First-principles data

Within HSE06, RuLaBa$_2$O$_6$ [P$\bar{1}$] is found to have a longest La–neighbour distance in the first coordination sphere of 2.352 Å.
Pt$_3$PdLa$_4$Si$_4$ [C2] (+1% (001) biaxial strain) was studied in r2SCAN, where its longest La–neighbour distance in the first coordination sphere equals 3.323 Å and its strain component in the direction normal to (001) equals -1.035 %.
Within PBEsol, LaCoO3 [Imma] (at 6 GPa) is found to have a longest La–neighbour distance in the first coordination sphere of 2.478 Å and a (V − V$_0$)/V$_0$ of -2.929 %.
Within r2SCAN, BaLaCuS2Se [Cmcm] (-1.5% biaxial strain in the (100) plane) is found to have a longest La–neighbour distance in the first coordination sphere of 2.924 Å and a strain component in the direction normal to (100) of 0.780 %.
AuCu$_3$Rh$_2$La$_4$ [Cm] (+2% (001) biaxial strain) was studied in PBEsol, where its longest La–neighbour distance in the first coordination sphere equals 3.377 Å and its strain component in the direction normal to (001) equals -2.435 %.
Ag$_3$RhLa$_4$ [Pmm2] (-1.5% (100) biaxial strain) was studied in r2SCAN, where its longest La–neighbour distance in the first coordination sphere equals 3.359 Å and its strain component in the direction normal to (100) equals 2.047 %.
AlFeLa$_2$O$_6$ [C2/m] (+2% (001) biaxial strain) was studied in r2SCAN, where its longest La–neighbour distance in the first coordination sphere equals 2.559 Å and its strain component in the direction normal to (001) equals -1.251 %.
Within r2SCAN, ZnIr$_3$La$_4$ [Pmm2] ([100] axis strained uniaxially by +4.5%) is found to have a longest La–neighbour distance in the first coordination sphere of 3.374 Å and a mean strain normal to the load axis of -1.630 %.
Within HSE06, RuLa$_2$LiO$_6$ [C2/m] (-3.6% (001) biaxial strain) is found to have a longest La–neighbour distance in the first coordination sphere of 2.487 Å and a strain component in the direction normal to (001) of 2.668 %.
Cu$_4$Pd$_4$La$_3$ [Immm] ([100] axis strained uniaxially by +0.5%) was studied in r2SCAN, where its longest La–neighbour distance in the first coordination sphere equals 3.192 Å and its mean strain normal to the load axis equals -0.200 %.
Within r2SCAN, Ga$_2$Zn$_4$La [Cmmm] is found to have a longest La–neighbour distance in the first coordination sphere of 3.450 Å.
Within r2SCAN, La3Pd2Ge4 [C2/m] (+1% uniaxial strain along [010]) is found to have a longest La–neighbour distance in the first coordination sphere of 3.370 Å and a mean strain normal to the load axis of -0.371 %.
La$_3$B$_2$C$_2$N$_2$ [C2/m] (-1% (100) biaxial strain) was studied in r2SCAN, where its longest La–neighbour distance in the first coordination sphere equals 2.850 Å and its strain component in the direction normal to (100) equals 0.527 %.
Within r2SCAN, La2Rh2PdSn3 [Amm2] is found to have a longest La–neighbour distance in the first coordination sphere of 3.601 Å.
Within r2SCAN, LaCa$_3$Se$_4$ [Cmmm] ([010] axis strained uniaxially by -2.25%) is found to have a longest La–neighbour distance in the first coordination sphere of 3.038 Å and a mean strain normal to the load axis of 0.276 %.
Within HSE06, AgLa$_2$As$_2$O [C2/m] ([001] axis strained uniaxially by +0.8%) is found to have a longest La–neighbour distance in the first coordination sphere of 2.494 Å and a mean strain normal to the load axis of -0.273 %.
La$_2$BaO$_4$ [Cmcm] ([100] axis strained uniaxially by -0.75%) was studied in r2SCAN, where its longest La–neighbour distance in the first coordination sphere equals 2.556 Å and its mean strain normal to the load axis equals 0.178 %.
LiLa2NbO6 [P21/c] (-0.5% uniaxial strain along [001]) was studied in r2SCAN, where its longest La–neighbour distance in the first coordination sphere equals 2.818 Å and its mean strain normal to the load axis equals 0.168 %.
Within r2SCAN, Al$_3$Pd$_2$RhY$_2$La [Amm2] ([001] axis strained uniaxially by -3%) is found to have a longest La–neighbour distance in the first coordination sphere of 3.348 Å.
Within r2SCAN, PdIrLa [Imma] (+3% (001) biaxial strain) is found to have a longest La–neighbour distance in the first coordination sphere of 3.435 Å and a strain component in the direction normal to (001) of -4.033 %.
AgLa$_4$S$_7$ [C2/m] (+2.4% (010) biaxial strain) was studied in r2SCAN, where its longest La–neighbour distance in the first coordination sphere equals 3.661 Å and its strain component in the direction normal to (010) equals -1.861 %.